| Formula | Symmetry | System | experiment | Functional | Result |
|---|---|---|---|---|---|
| MoHfN2 | P-6m2 | +1.5% equibiaxial strain in (11-20) | - | CHGNet 0.3.0 (machine-learned potential) | E_strained − E_unstrained 1.856 meV atom⁻¹; half-trace of the in-plane stress tensor (compression negative) 2.208 GPa |
| GaSb | Pa-3 | - | GaSb (F-43m): formation enthalpy -41.8 kJ/mol, or -0.217 eV/atom (298 K) | PBE+D3(BJ) | E_form 0.0 eV per atom |
| Zr3CN2 | C2/m | on the lattice of Ti3CN2 | - | r2SCAN | nearest-neighbor distance averaged over all atoms 2.125 angstrom; average Zr-site bond length (6 nearest neighbors) 2.135 angstrom |
| SnSi4C5 | I-4 | - | - | SevenNet-l3i5 (machine-learned potential) | K_0 190 GPa |
| MoPdGe | P-62m | +1.5% biaxial strain in the (10-10) plane | - | PBE | DOS near E_F (about ±0.2 eV) 0.866 states/eV per atom; E_strained − E_unstrained 5.177 meV atom⁻¹; half-trace of the in-plane stress tensor (compression negative) 3.607 GPa |
| TaMoN2 | P-6m2 | - | - | PET-OMat-S (machine-learned potential) | atomic volume 11 Å³ per atom |
| SnHf2GeO8 | Immm | under 7.5 GPa | - | PBEsol | atomic volume 11 Å³ per atom |
| AlGaP2 | P3m1 | - | - | PBE | atomic volume 21 Å³ per atom |